First-principles data

Within MACE-MPA-0 (machine-learned potential), Ga6 N5 P1 (#8) (+3% biaxial strain in the (001) plane) is found to have an average volume per atom of 13.6 Å3/atom.